Calculated properties

PET-MAD-S 1.6+D3(BJ) (machine-learned potential) run on ordered Ga0.5Al0.5N (P4/mmm, #123) finished: volume = 9 Å³ per atom
PET-OMat-S+D3(BJ) (machine-learned potential) run on MgZn3S3Se (R3m, #160) finished: volume = 21 Å³ per atom
DFT-HSE06 run on intermetallic ZrNbFe2 (P4/mmm, #123) (remark: doubtful; without LO-TO splitting) finished: top optical phonon = 204 cm⁻¹
DFT (LDA) run on LaRu2SiAs (I4mm, #107) finished: volume = 17 Å³ per atom
DFT-HSE06 run on ScYTl2Te3S (Pm, #6) finished: calculated smallest direct gap = 1.355 eV
DFT-PBEsol run on Ca2Zn2GeSn (P-6m2, #187) finished: elastic constant C33 = 39.98 GPa, elastic constant C44 = 40.44 GPa, Poisson's ratio (Hill average) = 0.203, longitudinal speed of sound in a polycrystal = 4.350 km/s, transverse speed of sound in a polycrystal = 2.655 km/s, elastic Debye temperature = 310.3 K
DFT (LDA) run on POBr (P4/nmm) finished: hole mass (harmonic mean over directions) = 0.540 m_e
DFT-PBEsol run on Ga2Al4P3Bi3 (P-4m2, #115) finished: bulk modulus = 59 GPa